Sn8AuPd (C222, No. 21) / PET-MAD-S 1.6 (machine-learned potential) / Voigt–Reuss–Hill shear modulus 19.05 GPa / Young's modulus E in the Hill approximation 51.13 GPa
(11-20) NiCo surface (P-6m2, No. 187), film 6.1 angstroms in thickness / r²SCAN / magnetic moment per atom 1.4 Bohr magnetons per atom